At the r2SCAN+D3(BJ) level, SbN2SeS (C2/m) shows an enthalpy of formation of -0.11 eV/atom.